Simulation summary

regular Si-Si bond with added OH near the interface of SiO2 on Si0.75Ge0.25(001) strained to Si, d_int = 1.6 Å (in Si0.75Ge0.25, from interface #1) | HSE06 (remark: one site in one model; its depth differs with its charge) | net magnetic moment (spin only) in charge state -1 0.00 μ_B